ZnAl5Si [R3m] by G₀W₀@r2SCAN -> hot-electron lifetime at 2 eV (G0W0) 13.4 fs, electron λ<sub>inel</sub> (2 eV, G₀W₀) 18.7 nm, electron λ<sub>inel</sub> (5 eV, G₀W₀) 3.9 nm, G0W0 quasiparticle lifetime of holes 2 eV below the Fermi level 12.6 fs, inelastic mean free path (IMFP) of 2 eV holes from G₀W₀ 15.4 nm
AlZn<sub>5</sub>Cu<sub>4</sub> [P4/m, no. 83], start: r²SCAN by G₀W₀@r2SCAN -> hot-electron lifetime at 2 eV (G0W0) 25.4 fs, electron λ<sub>inel</sub> (2 eV, G₀W₀) 27.0 nm, G0W0 quasiparticle lifetime of holes 2 eV below the Fermi level 18.6 fs, inelastic mean free path (IMFP) of 2 eV holes from G₀W₀ 15.6 nm, electron λ<sub>inel</sub> (5 eV, G₀W₀) 5.2 nm
Sn<sub>3</sub>SbAs<sub>2</sub> [I4/mmm, no. 139], start: r²SCAN by G₀W₀@r2SCAN -> hot-electron lifetime at 2 eV (G0W0) 11.7 fs, electron λ<sub>inel</sub> (2 eV, G₀W₀) 11.9 nm, G0W0 quasiparticle lifetime of holes 2 eV below the Fermi level 8.5 fs, inelastic mean free path (IMFP) of 2 eV holes from G₀W₀ 9.2 nm, electron λ<sub>inel</sub> (5 eV, G₀W₀) 2.8 nm
AgTe<sub>2</sub> [P-3m1, no. 164] by G₀W₀@r2SCAN -> hot-electron lifetime at 2 eV (G0W0) 3.0 fs, electron λ<sub>inel</sub> (2 eV, G₀W₀) 1.7 nm, electron λ<sub>inel</sub> (5 eV, G₀W₀) 2.3 nm, G0W0 quasiparticle lifetime of holes 2 eV below the Fermi level 4.5 fs, inelastic mean free path (IMFP) of 2 eV holes from G₀W₀ 3.8 nm
InGa [P4/mmm] by G₀W₀@r2SCAN -> hot-electron lifetime at 2 eV (G0W0) 13.4 fs, electron λ<sub>inel</sub> (2 eV, G₀W₀) 22.9 nm, electron λ<sub>inel</sub> (5 eV, G₀W₀) 4.2 nm, G0W0 quasiparticle lifetime of holes 2 eV below the Fermi level 10.1 fs, inelastic mean free path (IMFP) of 2 eV holes from G₀W₀ 14.6 nm
InCu<sub>3</sub> [Pmmn, no. 59] by G₀W₀@r2SCAN -> hot-electron lifetime at 2 eV (G0W0) 14.6 fs, electron λ<sub>inel</sub> (2 eV, G₀W₀) 17.0 nm, electron λ<sub>inel</sub> (5 eV, G₀W₀) 4.5 nm, G0W0 quasiparticle lifetime of holes 2 eV below the Fermi level 20.4 fs, inelastic mean free path (IMFP) of 2 eV holes from G₀W₀ 5.1 nm
Zn<sub>2</sub>CdAg [Cmcm, no. 63], start: r²SCAN by G₀W₀@r2SCAN -> hot-electron lifetime at 2 eV (G0W0) 21.1 fs, electron λ<sub>inel</sub> (2 eV, G₀W₀) 26.9 nm, G0W0 quasiparticle lifetime of holes 2 eV below the Fermi level 14.0 fs, inelastic mean free path (IMFP) of 2 eV holes from G₀W₀ 17.1 nm, electron λ<sub>inel</sub> (5 eV, G₀W₀) 4.4 nm
Bi3TeSe6 [P21/m] by G₀W₀@r2SCAN -> hot-electron lifetime at 2 eV (G0W0) 17.7 fs, electron λ<sub>inel</sub> (2 eV, G₀W₀) 5.0 nm, electron λ<sub>inel</sub> (5 eV, G₀W₀) 1.5 nm
Al<sub>2</sub>AuLi [Fm-3m, no. 225] by G₀W₀@r2SCAN -> hot-electron lifetime at 2 eV (G0W0) 8.1 fs, electron λ<sub>inel</sub> (2 eV, G₀W₀) 8.0 nm, electron λ<sub>inel</sub> (5 eV, G₀W₀) 2.6 nm, G0W0 quasiparticle lifetime of holes 2 eV below the Fermi level 13.3 fs, inelastic mean free path (IMFP) of 2 eV holes from G₀W₀ 15.8 nm
SnHgCu<sub>4</sub> [F-43m, no. 216] by G₀W₀@r2SCAN -> hot-electron lifetime at 2 eV (G0W0) 16.2 fs, electron λ<sub>inel</sub> (2 eV, G₀W₀) 17.9 nm, electron λ<sub>inel</sub> (5 eV, G₀W₀) 4.1 nm, G0W0 quasiparticle lifetime of holes 2 eV below the Fermi level 18.2 fs, inelastic mean free path (IMFP) of 2 eV holes from G₀W₀ 3.8 nm
ScLuTe<sub>2</sub> [P-3m1, no. 164] by G₀W₀@r2SCAN -> hot-electron lifetime at 2 eV (G0W0) 2.1 fs, electron λ<sub>inel</sub> (2 eV, G₀W₀) 0.8 nm, electron λ<sub>inel</sub> (5 eV, G₀W₀) 0.5 nm
Zn<sub>6</sub>AgCu<sub>6</sub> [I4/mmm, no. 139], start: r²SCAN by G₀W₀@r2SCAN -> hot-electron lifetime at 2 eV (G0W0) 19.9 fs, electron λ<sub>inel</sub> (2 eV, G₀W₀) 20.9 nm, G0W0 quasiparticle lifetime of holes 2 eV below the Fermi level 18.8 fs, inelastic mean free path (IMFP) of 2 eV holes from G₀W₀ 10.2 nm, electron λ<sub>inel</sub> (5 eV, G₀W₀) 4.9 nm
Ga<sub>8</sub>Cu<sub>2</sub>Sr [I4/mmm, no. 139], start: r²SCAN by G₀W₀@r2SCAN -> hot-electron lifetime at 2 eV (G0W0) 14.6 fs, electron λ<sub>inel</sub> (2 eV, G₀W₀) 9.5 nm, G0W0 quasiparticle lifetime of holes 2 eV below the Fermi level 10.3 fs, inelastic mean free path (IMFP) of 2 eV holes from G₀W₀ 6.9 nm, electron λ<sub>inel</sub> (5 eV, G₀W₀) 2.4 nm
Sb<sub>2</sub>Te [P-3m1, no. 164] by G₀W₀@r2SCAN -> hot-electron lifetime at 2 eV (G0W0) 12.1 fs, electron λ<sub>inel</sub> (2 eV, G₀W₀) 14.3 nm, electron λ<sub>inel</sub> (5 eV, G₀W₀) 2.2 nm, G0W0 quasiparticle lifetime of holes 2 eV below the Fermi level 7.8 fs, inelastic mean free path (IMFP) of 2 eV holes from G₀W₀ 9.3 nm
hexagonal YSi<sub>2</sub> by G₀W₀@r2SCAN -> hot-electron lifetime at 2 eV (G0W0) 11.3 fs, electron λ<sub>inel</sub> (2 eV, G₀W₀) 9.3 nm, electron λ<sub>inel</sub> (5 eV, G₀W₀) 1.5 nm, G0W0 quasiparticle lifetime of holes 2 eV below the Fermi level 9.3 fs, inelastic mean free path (IMFP) of 2 eV holes from G₀W₀ 5.7 nm
Ti4Ir3 [C2/m], start: r²SCAN by G₀W₀@r2SCAN -> hot-electron lifetime at 2 eV (G0W0) 3.7 fs, electron λ<sub>inel</sub> (2 eV, G₀W₀) 0.8 nm, G0W0 quasiparticle lifetime of holes 2 eV below the Fermi level 8.1 fs, inelastic mean free path (IMFP) of 2 eV holes from G₀W₀ 3.2 nm, electron λ<sub>inel</sub> (5 eV, G₀W₀) 0.7 nm
ordered Mg<sub>0.25</sub>Cd<sub>0.75</sub>Ag [Im-3m, no. 229], start: r²SCAN by G₀W₀@r2SCAN -> hot-electron lifetime at 2 eV (G0W0) 19.7 fs, electron λ<sub>inel</sub> (2 eV, G₀W₀) 18.2 nm, G0W0 quasiparticle lifetime of holes 2 eV below the Fermi level 10.8 fs, inelastic mean free path (IMFP) of 2 eV holes from G₀W₀ 12.5 nm, electron λ<sub>inel</sub> (5 eV, G₀W₀) 4.8 nm
PbTe3 [P4/mmm] by G₀W₀@r2SCAN -> hot-electron lifetime at 2 eV (G0W0) 5.9 fs, electron λ<sub>inel</sub> (2 eV, G₀W₀) 6.9 nm, electron λ<sub>inel</sub> (5 eV, G₀W₀) 3.4 nm, G0W0 quasiparticle lifetime of holes 2 eV below the Fermi level 10.5 fs, inelastic mean free path (IMFP) of 2 eV holes from G₀W₀ 9.8 nm
Ge2AsSe [R-3m] by G₀W₀@r2SCAN -> hot-electron lifetime at 2 eV (G0W0) 16.4 fs, electron λ<sub>inel</sub> (2 eV, G₀W₀) 19.2 nm, electron λ<sub>inel</sub> (5 eV, G₀W₀) 2.9 nm, G0W0 quasiparticle lifetime of holes 2 eV below the Fermi level 8.8 fs, inelastic mean free path (IMFP) of 2 eV holes from G₀W₀ 8.7 nm
Sn<sub>2</sub>Cd<sub>2</sub>Sb<sub>3</sub> [R-3m, no. 166], start: r²SCAN by G₀W₀@r2SCAN -> hot-electron lifetime at 2 eV (G0W0) 10.5 fs, electron λ<sub>inel</sub> (2 eV, G₀W₀) 7.2 nm, G0W0 quasiparticle lifetime of holes 2 eV below the Fermi level 5.3 fs, inelastic mean free path (IMFP) of 2 eV holes from G₀W₀ 3.9 nm, electron λ<sub>inel</sub> (5 eV, G₀W₀) 2.4 nm
BeTaB [P6<sub>3</sub>/mmc, no. 194] by G₀W₀@r2SCAN -> hot-electron lifetime at 2 eV (G0W0) 22.5 fs, electron λ<sub>inel</sub> (2 eV, G₀W₀) 17.4 nm, electron λ<sub>inel</sub> (5 eV, G₀W₀) 2.2 nm, G0W0 quasiparticle lifetime of holes 2 eV below the Fermi level 26.6 fs, inelastic mean free path (IMFP) of 2 eV holes from G₀W₀ 11.5 nm
Cd3Sn [Pm-3m] by G₀W₀@r2SCAN -> hot-electron lifetime at 2 eV (G0W0) 13.8 fs, electron λ<sub>inel</sub> (2 eV, G₀W₀) 19.9 nm, electron λ<sub>inel</sub> (5 eV, G₀W₀) 3.7 nm, G0W0 quasiparticle lifetime of holes 2 eV below the Fermi level 9.5 fs, inelastic mean free path (IMFP) of 2 eV holes from G₀W₀ 12.6 nm
NiTe<sub>2</sub> [Pnma, no. 62], start: r²SCAN by G₀W₀@r2SCAN -> hot-electron lifetime at 2 eV (G0W0) 4.3 fs, electron λ<sub>inel</sub> (2 eV, G₀W₀) 1.9 nm, G0W0 quasiparticle lifetime of holes 2 eV below the Fermi level 5.8 fs, inelastic mean free path (IMFP) of 2 eV holes from G₀W₀ 0.9 nm, electron λ<sub>inel</sub> (5 eV, G₀W₀) 2.5 nm
TiCl<sub>2</sub> [P-3m1, no. 164] by G₀W₀@r2SCAN -> hot-electron lifetime at 2 eV (G0W0) 2.8 fs, electron λ<sub>inel</sub> (2 eV, G₀W₀) 0.5 nm, electron λ<sub>inel</sub> (5 eV, G₀W₀) 0.5 nm
SnIn<sub>5</sub>Te<sub>6</sub> [P-3m1, no. 164], start: r²SCAN by G₀W₀@r2SCAN -> hot-electron lifetime at 2 eV (G0W0) 14.6 fs, electron λ<sub>inel</sub> (2 eV, G₀W₀) 8.5 nm, G0W0 quasiparticle lifetime of holes 2 eV below the Fermi level 8.7 fs, inelastic mean free path (IMFP) of 2 eV holes from G₀W₀ 5.5 nm, electron λ<sub>inel</sub> (5 eV, G₀W₀) 2.0 nm
GaB<sub>2</sub> [P6/mmm, no. 191] by G₀W₀@r2SCAN -> hot-electron lifetime at 2 eV (G0W0) 17.7 fs, electron λ<sub>inel</sub> (2 eV, G₀W₀) 27.7 nm, electron λ<sub>inel</sub> (5 eV, G₀W₀) 5.2 nm, G0W0 quasiparticle lifetime of holes 2 eV below the Fermi level 18.5 fs, inelastic mean free path (IMFP) of 2 eV holes from G₀W₀ 24.6 nm
AgAuZn2 [P21] by G₀W₀@r2SCAN -> hot-electron lifetime at 2 eV (G0W0) 18.9 fs, electron λ<sub>inel</sub> (2 eV, G₀W₀) 14.3 nm, electron λ<sub>inel</sub> (5 eV, G₀W₀) 4.4 nm, G0W0 quasiparticle lifetime of holes 2 eV below the Fermi level 11.4 fs, inelastic mean free path (IMFP) of 2 eV holes from G₀W₀ 11.1 nm
Sc<sub>4</sub>Se<sub>3</sub>S<sub>2</sub> [C2/m, no. 12], start: r²SCAN by G₀W₀@r2SCAN -> hot-electron lifetime at 2 eV (G0W0) 1.6 fs, electron λ<sub>inel</sub> (2 eV, G₀W₀) 0.2 nm, electron λ<sub>inel</sub> (5 eV, G₀W₀) 0.7 nm
BiMgLi<sub>2</sub> [Fm-3m, no. 225] by G₀W₀@r2SCAN -> hot-electron lifetime at 2 eV (G0W0) 6.6 fs, electron λ<sub>inel</sub> (2 eV, G₀W₀) 6.7 nm, electron λ<sub>inel</sub> (5 eV, G₀W₀) 1.8 nm, G0W0 quasiparticle lifetime of holes 2 eV below the Fermi level 12.2 fs, inelastic mean free path (IMFP) of 2 eV holes from G₀W₀ 8.2 nm
Au<sub>3</sub>Mg [Pm-3m, no. 221] by G₀W₀@r2SCAN -> hot-electron lifetime at 2 eV (G0W0) 13.0 fs, electron λ<sub>inel</sub> (2 eV, G₀W₀) 15.7 nm, electron λ<sub>inel</sub> (5 eV, G₀W₀) 4.1 nm, G0W0 quasiparticle lifetime of holes 2 eV below the Fermi level 17.5 fs, inelastic mean free path (IMFP) of 2 eV holes from G₀W₀ 13.2 nm
ordered Mg<sub>0.5</sub>Cd<sub>0.5</sub>In [P4/mmm, no. 123] by G₀W₀@r2SCAN -> hot-electron lifetime at 2 eV (G0W0) 12.6 fs, electron λ<sub>inel</sub> (2 eV, G₀W₀) 19.5 nm, electron λ<sub>inel</sub> (5 eV, G₀W₀) 4.0 nm, G0W0 quasiparticle lifetime of holes 2 eV below the Fermi level 9.4 fs, inelastic mean free path (IMFP) of 2 eV holes from G₀W₀ 13.4 nm
Ga<sub>3</sub>Ir<sub>2</sub> [Pbcn, no. 60], start: r²SCAN by G₀W₀@r2SCAN -> hot-electron lifetime at 2 eV (G0W0) 13.8 fs, electron λ<sub>inel</sub> (2 eV, G₀W₀) 4.9 nm, G0W0 quasiparticle lifetime of holes 2 eV below the Fermi level 5.9 fs, inelastic mean free path (IMFP) of 2 eV holes from G₀W₀ 0.7 nm, electron λ<sub>inel</sub> (5 eV, G₀W₀) 1.5 nm